Task: estimate the rigid-ion Morse (force field) result for wurtzite MgO (P63mc) (-1.6% uniaxial strain along [1-100]).
Answer: softest optical mode frequency at q = 0 (negative if unstable) 150.7 cm-1

Task: estimate the PET-OMAD-S (machine-learned potential) result for orthorhombic IrPtCuAl3 (Pmmm).
Answer: softest optical mode frequency at q = 0 (negative if unstable) -63.21 cm-1

Q: What does PBE give for dolomite-type MgCdC2O6 (strained +3.6% in shear between [1-100] and [0001])?
A: The softest optical mode frequency at q = 0 (negative if unstable) is 125.0 cm-1, the direction-averaged optical dielectric constant is 3.066 and the n_∞ (orientational average) is 1.751.

Task: estimate the PBEsol result for tetragonal GeSi3 (P-4m2) (+3.6% biaxial strain in (100), no Poisson relaxation).
Answer: softest optical mode frequency at q = 0 (negative if unstable) 127.9 cm-1